DFT results

At the WC level, hexagonal germanium dioxide (+0.75% uniaxial strain along [1-100]) shows a mean electron mass of 0.40 m_e.

According to GGA-PBEsol, SnGeS2 [P4/mmm] (remark: without LO-TO splitting) has a top optical phonon of 170 cm-1.